Simulation summary

hydroxyl-covered monoclinic ZrO₂(1̄11) with a bridging OH density of 4.5 × 10¹⁴ cm⁻², surface Zr atom (bonded to 6 O; 1.8 Å below the adsorbate-free surface's top heavy atom) beside reacted XeF2 (split into Xe (with no bond to the surface) and 2 × F (on Zr)), coverage 0.75 per nm² by HSE06 ΔSCF on r2SCAN+rVV10 geometries (remark: its lab check passed, but had no case like this; its calibration, in a metal, may not carry over; other products may be lower; less sure for a transition metal in a compound) => Zr 3d5/2 XPS binding energy referred to the vacuum level of the surface before adsorption and calibrated to a single measured peak 186.13 eV